Calculated properties

Compound, Symmetry, Case, Functional, Remark, Result, measured
GaInN2, "P3m1, no. 156", -, PBEsol, -, formation energy per atom -0.25 eV atom⁻¹, -
PtMnTe2, "Imm2, no. 44", +2.4% (001) biaxial strain, PBEsol, -, lattice parameter a 4.209 Å; b-axis lattice constant 11.23 Å; unit cell dimension c 7.301 Å; crystallographic density Dx 9.729 g/cm^3; average nearest-neighbor distance 2.769 Å; minimum first-shell distance around Mn 2.753 Å, -
Zn2Ni2PAs, "P4mm, no. 99", -, SevenNet-l3i5 (machine-learned potential), -, cell volume per atom 13.6 Å³/atom, -
GaInO3, "R-3, no. 148", -1% (0001) biaxial strain, PBE, -, energy difference ΔE with respect to the unstrained lattice 2.618 meV/atom; direction-averaged in-plane stress σip (positive for tension) -3.635 GPa, -
NiCoTi2Si2, "P2_1/m, no. 11", -, RPBE, -, calculated E_gap 0.00 eV, -
SnZnSSe, -, "sheet, +2% uniaxial strain in its plane, at right angles to a shortest lattice vector", PW91, doubtful, ionization potential (IP) 5.05 eV, -
TaNbN2, C2, -3.6% uniaxial strain along [100], WC, doubtful: the gap is so narrow that the bands may be inverted, mh* (harmonic average over directions) 0.741 m0, -
AlAs, "Pa-3, no. 205", -, r2SCAN, -, bulk modulus B 74 GPa, "AlAs (zincblende, F-43m): bulk modulus 77 GPa"
AgRbF3, "Pm-3m, no. 221", -, r2SCAN, -, min. optical phonon freq. at Γ (imag. as negative) 78.24 1/cm, -
Sn2TaSc, "Pmn2_1, no. 31", -, PBEsol, -, cell volume per atom 21.2 Å³/atom, -
calcium-ferrite-type Co2CaO4, -, -, r2SCAN, -, cell volume per atom 9.4 Å³/atom, -
AlNi2Ge, "Fm-3m, no. 225", -, PET-OMat-S (machine-learned potential), -, cell volume per atom 12.2 Å³/atom, -
PtZrS4, "P2/m, no. 10", -, LDA, -, mh* (harmonic average over directions) 0.439 m0, -
In2GaN3, Cm, -0.5% biaxial strain in the (010) plane, PBEsol, -, energy difference ΔE with respect to the unstrained lattice 0.650 meV/atom; direction-averaged in-plane stress σip (positive for tension) -1.352 GPa, -
CrNbTa2N4, "P3m1, no. 156", -0.75% (11-20) biaxial strain, PBE, -, magnetic moment 0.15 Bohr magnetons per atom, -
Li2GeMoO6, "R-3, no. 148", external pressure of 2 GPa, r2SCAN, -, mh* (harmonic average over directions) 1.921 m0, -
In2As2AlP5, "R3m, no. 160", -, PBEsol, -, D(E) averaged from about 0.2 eV below to about 0.2 eV above EF 0.143 states/eV per atom, -
Ti3Zr2N5, "R-3m, no. 166", external pressure of 4.5 GPa, PBEsol, -, (V − V0)/V0 -1.551 %, -
SiGe, "Imm2, no. 44", -, HSE06, -, calculated Eg (direct) 0.993 eV, -
Fe2NiC2, "Pnnm, no. 58", -, PBE, -, lattice parameter a 8.041 Å; b-axis lattice constant 8.161 Å; unit cell dimension c 2.682 Å, -
AlGa2InO6, "R3, no. 146", -, PBE, -, cell volume per atom 10.4 Å³/atom, -
FeSe, "Fm-3m, no. 225", external pressure of 3 GPa, PBEsol, -, lattice parameter a 4.970 Å; crystallographic density Dx 7.295 g/cm^3; average nearest-neighbor distance 2.485 Å; ⟨d⟩ from the Fe site to its 6 NNs 2.485 Å, FeSe (P4/nmm) at ambient pressure: density 6.7 g/cm³ (300 K)
Ti2CaBaO6, "Pmm2, no. 25", +1.5% [010] uniaxial strain, r2SCAN, -, energy difference ΔE with respect to the unstrained lattice 1.869 meV/atom; uniaxial tensile stress (negative in compression) 3.338 GPa, -
Sn4SiGe3, "P3m1, no. 156", "+2.4% shear, axes [0001] and [11-20]", PBE, -, average nearest-neighbor distance 2.612 Å; minimum first-shell distance around Sn 2.646 Å; distance from Sn to its farthest first-shell neighbor 2.862 Å, -